We ran r2SCAN meta-GGA on Na6PdP2 (R-3m) and found that its nearest-neighbour bond length d(Pd–P) is 2.40 angstrom, its nearest-neighbour bond length d(Na–P) is 2.85 angstrom and its Na–Na nearest-neighbor distance is 2.93 angstrom.
We ran r2SCAN meta-GGA on La2NiN3 (No. 71) and found that its CIE L* is 63, its CIELAB a* is -5, its CIELAB b* (+ yellow, − blue) is 5 and its C*ab is 7.
We ran r2SCAN meta-GGA on Gd3BiO3 (No. 12) and found that its Gd 5d orbital occupancy per atom is 1.4, its gadolinium 5d band centre (filled states only, valence band top at zero) is -4.91 eV, its Gd 4f orbital occupancy per atom is 7.1, its gadolinium 4f band centre (filled states only, valence band top at zero) is -5.90 eV, its Bi 6s orbital occupancy per atom is 1.6 and its bismuth 6s band centre (filled states only, valence band top at zero) is -10.97 eV.
When rubidium calcium tantalate (No. 123) is calculated with r2SCAN meta-GGA, the convex hull distance ΔE_hull is 38 meV per atom, the cohesion energy is 6.72 eV per atom, the D_calc is 6.27 g/cm^3 and the formation energy per atom including spin-orbit coupling is -3.139 eV per atom.
When Bi4CoFe3O12 (No. 1) is calculated with r2SCAN+U shifted to the HSE06 gap, the refractive index extrapolated to infinite wavelength is 2.33, the optical permittivity ε_opt is 5.41, the index of refraction at 589 nm is 2.44, the birefringence in the long-wavelength limit is 0.103, the refractive-index anisotropy at 589 nm is 0.126 and the V-number is 15.
When C8H20Cu3N2O14P4 (P-1) is calculated with r2SCAN+rVV10, the Weiss temperature is -39 K.
We ran r2SCAN meta-GGA on Nb4AuAl (No. 65) and found that its Nb 4d orbital occupancy per atom is 4.3, its Nb 4d-band center vs. EF (occupied states) is -1.98 eV, its Au 5d orbital occupancy per atom is 9.5, its Au 5d-band center vs. EF (occupied states) is -5.69 eV, its Al 3p orbital occupancy per atom is 2.4 and its Al 3p-band center vs. EF (occupied states) is -3.30 eV.
When ZrAl4C4 (P-3m1) is calculated with r2SCAN meta-GGA, the 11 component of the elastic stiffness tensor in Voigt notation is 369 GPa, the 12 component of the elastic stiffness tensor in Voigt notation is 124 GPa, the 13 component of the elastic stiffness tensor in Voigt notation is 71.9 GPa, the 33 component of the elastic stiffness tensor in Voigt notation is 391 GPa, the 44 component of the elastic stiffness tensor in Voigt notation is 125 GPa and the 14 component of the elastic stiffness tensor in Voigt notation is 10.3 GPa.
When Y2InGa3 (No. 69) is calculated with r2SCAN meta-GGA, the average interband dielectric loss factor ε″ over the 800–2500 nm band is 11.
We ran r2SCAN meta-GGA on ZrTa2C2 (No. 71) and found that its modulus of elasticity in shear is 143 GPa, its elastic modulus is 352 GPa, its Poisson's ratio ν is 0.23, its D_calc is 11.4 g/cm^3, its bulk modulus is 214 GPa and its universal anisotropic index is 0.59.
When Ca2Pt2Al3 (C2/m) is calculated with r2SCAN meta-GGA, the CIE L* is 77, the CIELAB a* is 2, the CIELAB b* (+ yellow, − blue) is 4 and the C*ab is 4.
We ran r2SCAN meta-GGA on CaPt2Ga2 (P4/nmm) and found that its mean net atomic charge of Ca from Bader analysis is 1.46 e, its mean net atomic charge of Pt from Bader analysis is -1.23 e and its mean net atomic charge of Ga from Bader analysis is 0.50 e.
We ran r2SCAN meta-GGA on Li2MnGeSe4 (No. 31) and found that its convex hull distance ΔE_hull is 5 meV per atom, its cohesion energy is 3.47 eV per atom and its D_calc is 3.95 g/cm^3.
We ran r2SCAN meta-GGA on FeGe3 (No. 2) and found that its plasma frequency is 1.32 eV, its Fermi-surface rms average of vF is 2.12 ×10⁵ m/s, its ρλ is 68.1 ×10⁻¹⁶ Ω m², its ħω_p,min is 1.18 eV, its maximum Drude plasma frequency is 1.54 eV and its ρ0λ along the best axis is 57.3 ×10⁻¹⁶ Ω m².
We ran r2SCAN meta-GGA on CaZn2In2 (I4/mmm) and found that its Zn NQCC (absolute value) is 10.5 MHz, its maximum zinc nuclear quadrupole resonance (NQR) frequency is 3.16 MHz, its EFG Vzz (In) is -6.37 ×10²¹ V/m², its (Vxx − Vyy)/Vzz at the In site is 0.00, its In NQCC (absolute value) is 119 MHz and its maximum indium nuclear quadrupole resonance (NQR) frequency is 19.8 MHz.
We ran r2SCAN meta-GGA on Sr3Cu4Ga2 (No. 12) and found that its bulk modulus K is 50 GPa.
When Ac2MnN4 (P21/m) is calculated with HSE06 hybrid DFT, the maximum absolute site-projected moment within Mn spheres is 0.88 μ_B.
When ScHfMn4 (No. 216) is calculated with r2SCAN meta-GGA, the CIE L* is 78, the CIELAB a* is 4, the CIELAB b* (+ yellow, − blue) is 2 and the C*ab is 4.
When AlOBr (Pca21) is calculated with r2SCAN+rVV10 shifted to the HSE06 gap, the refractive index for 589 nm light polarised parallel to the a-axis is 1.71, the refractive index nb at 589 nm is 1.84 and the real part of the refractive index for E ∥ c at 589 nm is 1.72.
We ran r2SCAN meta-GGA on YScZr2P4 (No. 10) and found that its resistivity × MFP, worst axis is 15.6 ×10⁻¹⁶ Ω m².
We ran r2SCAN meta-GGA on Hf2Pt2SnGe (No. 6) and found that its Hf 5d orbital occupancy per atom is 2.9, its hafnium 5d band centre (filled states only, valence band top at zero) is -2.63 eV, its Pt 5d orbital occupancy per atom is 8.8, its platinum 5d band centre (filled states only, valence band top at zero) is -4.21 eV, its Sn 5s orbital occupancy per atom is 1.3 and its tin 5s band centre (filled states only, valence band top at zero) is -7.94 eV.
We ran r2SCAN meta-GGA on SrMgAg4 (No. 216) and found that its bulk modulus K is 62 GPa.
When BaCaHg2F8 (No. 119) is calculated with r2SCAN meta-GGA, the Ba 5p orbital occupancy per atom is 5.9, the barium 5p band centre (filled states only, valence band top at zero) is -8.51 eV, the Hg 5d orbital occupancy per atom is 9.9, the mercury 5d band centre (filled states only, valence band top at zero) is -3.36 eV, the F 2p orbital occupancy per atom is 5.8 and the fluorine 2p band centre (filled states only, valence band top at zero) is -1.68 eV.
We ran r2SCAN meta-GGA on TaRh4Pt7 (No. 2) and found that its density of states at the Fermi energy is 1.23 per eV per atom.
When wadsleyite-type manganese(II) orthogermanate is calculated with r2SCAN+U, the a-axis hole mass mh,a is 1.1 m_e and the effective hole mass parallel to b is 2.8 m_e.
When LaAgAu2 (No. 225) is calculated with r2SCAN meta-GGA, the reflectance dip wavelength is 620 nm and the dip reflectance is 54 %.
We ran r2SCAN meta-GGA on Ca2Ir2Cu (No. 71) and found that its reflectance dip wavelength is 580 nm and its dip reflectance is 41 %.
We ran r2SCAN meta-GGA on K2Li2CeS4 (No. 12) and found that its average Bader volume of K is 22.1 Å3, its average Bader volume of Li is 3.5 Å3, its average Bader volume of Ce is 18.5 Å3 and its average Bader volume of S is 35.6 Å3.
When FrAg2Br3 (Cmcm) is calculated with r2SCAN+rVV10, the mean net atomic charge of Fr from Bader analysis is 0.87 e, the mean net atomic charge of Ag from Bader analysis is 0.42 e and the mean net atomic charge of Br from Bader analysis is -0.57 e.
When Mg4RhPt2Au (R-3m) is calculated with r2SCAN meta-GGA, the mean net atomic charge of Mg from Bader analysis is 1.62 e, the mean net atomic charge of Rh from Bader analysis is -1.33 e, the mean net atomic charge of Pt from Bader analysis is -1.87 e and the mean net atomic charge of Au from Bader analysis is -1.39 e.
When Pb3TiO5 (No. 4) is calculated with r2SCAN meta-GGA, the 44 component of the elastic stiffness tensor in Voigt notation is 21.5 GPa, the 55 component of the elastic stiffness tensor in Voigt notation is 26.2 GPa, the 66 component of the elastic stiffness tensor in Voigt notation is 29.7 GPa, the 15 component of the elastic stiffness tensor in Voigt notation is 6.5 GPa, the 25 component of the elastic stiffness tensor in Voigt notation is 1.2 GPa and the 35 component of the elastic stiffness tensor in Voigt notation is 3.0 GPa.
We ran r2SCAN meta-GGA on Sc5HfRh6 (No. 65) (remark: metallic, and in good metals electrons carry most of the heat) and found that its ratio of bulk to shear moduli (K/G) is 3.27, its longitudinal sound velocity is 5.10 km s⁻¹, its transverse sound velocity is 2.38 km s⁻¹, its Debye sound velocity vD is 2.68 km s⁻¹, its TD is 312 K and its amorphous limit of the lattice thermal conductivity is 0.84 W/mK.